Simulation summary

When tetragonal calcium fluoroberyllate (space group I4_1/a, tetragonal) is calculated with DFT-r2SCAN (remark: without LO-TO splitting), the highest phonon wavenumber at q = 0 (without LO–TO splitting) is 790 1/cm.

When tetragonal Eu1 La1 Po2 (space group P4/mmm, tetragonal) is calculated with HSEsol (remark: without LO-TO splitting), the highest phonon wavenumber at q = 0 (without LO–TO splitting) is 129 1/cm.